Computed values

compound	symmetry	case	theory	remark	top zone-centre optical mode [cm^-1]
orthorhombic ScZr4Mg	#65	-	r2SCAN	without LO-TO splitting	257
Ni2AuGa	P4/mmm	-	SevenNet-0 (machine-learned potential)	without LO-TO splitting	211
BaZn2Sn3	P6/mmm	-	SevenNet-0 (machine-learned potential)	without LO-TO splitting	121
tetragonal V5Mo2	#139	same cell size and shape as Ta5Mo2	r2SCAN	without LO-TO splitting	200